First-principles data

Calculations on Zr<sub>4</sub>AlN<sub>3</sub> [P6<sub>3</sub>/mmc] (external pressure of 7.5 GPa) with LDA yield a DOS near E<sub>F</sub> (about ±0.4 eV) of 0.244 states/eV per atom.
Calculations on WHfV<sub>2</sub>O<sub>8</sub> [Cmmm] (spin-paired calculation) with LDA yield a DOS near E<sub>F</sub> (about ±0.4 eV) of 0.703 states/eV per atom and a ΔE with respect to the FM-initialized state of 83.80 meV per V atom.
Calculations on TaSi2C3 [P3m1] with TPSS (remark: doubtful) yield a DOS near E<sub>F</sub> (about ±0.4 eV) of 0.195 states/eV per atom.
With LDA, we obtain for VO2(B) [C2/m] (+2.25% shear strain between [010] and [100]) a DOS near E<sub>F</sub> (about ±0.4 eV) of 0.461 states/eV per atom, a spin polarization near the Fermi level of 76.98 % and a maximum site-projected spin moment of 1.124 μB.
Calculations on RuO2 [Pa-3] with rVV10 yield a DOS near E<sub>F</sub> (about ±0.4 eV) of 0.622 states/eV per atom.
Calculations on ordered Hf<sub>0.5</sub>Ti<sub>0.5</sub>MoSi<sub>4</sub> [Pm] ((100) in-plane biaxial strain of +1.6%) with PBEsol yield a DOS near E<sub>F</sub> (about ±0.4 eV) of 0.430 states/eV per atom, an E(ε) − E(0) of 5.532 meV/atom and an average in-plane stress (tensile positive) of 3.796 GPa.
Calculations on NbTi<sub>3</sub>Si<sub>8</sub> [Pmm2] with PBE yield a DOS near E<sub>F</sub> (about ±0.4 eV) of 0.330 states/eV per atom.
With PBEsol, we obtain for ScBa<sub>2</sub>Cu<sub>3</sub>O<sub>7</sub> [Pmmm] (external pressure of 8 GPa) a DOS near E<sub>F</sub> (about ±0.4 eV) of 0.280 states/eV per atom.
With r2SCAN, we obtain for Ta3Nb2VN6 [P-6] (+1% uniaxial strain along [0001]) a DOS near E<sub>F</sub> (about ±0.4 eV) of 0.157 states/eV per atom.
With rev-vdW-DF2, we obtain for VHfTaC3 [P-3m1] (+0.8% uniaxial strain along [0001]) a DOS near E<sub>F</sub> (about ±0.4 eV) of 0.345 states/eV per atom.
With PBEsol, we obtain for ordered TiSi<sub>0.625</sub>Ge<sub>0.375</sub> [Pm] (+3% strain along [010], no Poisson relaxation) a DOS near E<sub>F</sub> (about ±0.4 eV) of 0.714 states/eV per atom, an E(ε) − E(0) of 8.978 meV/atom and a tension-positive uniaxial stress of 5.988 GPa.
Calculations on Mn<sub>3</sub>PtTe<sub>4</sub> [C2/m] (ferromagnetic) with PBE yield a DOS near E<sub>F</sub> (about ±0.4 eV) of 0.750 states/eV per atom, a spin polarization near the Fermi level of -24.74 % and a maximum site-projected spin moment of 3.411 μB.
With PBE, we obtain for Ir<sub>3</sub>NiSi<sub>8</sub> [Pmmm] a DOS near E<sub>F</sub> (about ±0.4 eV) of 0.285 states/eV per atom.
With PBE, we obtain for Ta<sub>5</sub>N<sub>6</sub> [P6<sub>3</sub>/mcm] (remark: doubtful) a DOS near E<sub>F</sub> (about ±0.4 eV) of 0.280 states/eV per atom.
With optB88-vdW, we obtain for ZrTiMo2Si8 [Pm] a DOS near E<sub>F</sub> (about ±0.4 eV) of 0.408 states/eV per atom.
Calculations on InAgO [P-42m] with LDA yield a DOS near E<sub>F</sub> (about ±0.4 eV) of 0.214 states/eV per atom.